We ran DD-PBE0 on HSE06 geometries on Mo_Si in 4H-carborundum (space group P63mc) (4H polytype, charge -1, spin 3/2, on the quasi-cubic site of Si, about Cs symmetry, nucleus: Si with 4 C at 1.84 to 1.90 Å, 3.09 Å from the atom with the most spin, mean of 2 alike) (remark: the isotropic part lacks core polarization) and found that its Fermi-contact hyperfine coupling a for silicon-29 is -21.9 MHz and its A_dip(²⁹Si) (A∥ = A_iso + 2A_dip) is -0.77 MHz.

We ran HSE on the In_Si–Te_Si complex in diamond cubic elemental silicon (charge 0, spin 1/2, about C3v symmetry, nucleus: Si with 3 Si at 2.33 to 2.34 Å and 1 Te at 2.61 Å, with the most spin, mean of 3 alike) (remark: the cell is far too small for this state; the isotropic part lacks core polarization) and found that its Fermi-contact hyperfine coupling a for silicon-29 is -12.0 MHz and its A_dip(²⁹Si) (A∥ = A_iso + 2A_dip) is -8.56 MHz.

When Mn_Hf in hafnon (hafnium(IV) silicate) (charge -1, spin 2, about C2v symmetry, nucleus: Si with 4 O at 1.61 to 1.63 Å, 2.85 Å from the atom with the most spin) is calculated with DD-PBE0 on HSE06 geometries (remark: the isotropic part lacks core polarization), the Fermi-contact hyperfine coupling a for silicon-29 is 0.32 MHz and the A_dip(²⁹Si) (A∥ = A_iso + 2A_dip) is -0.62 MHz.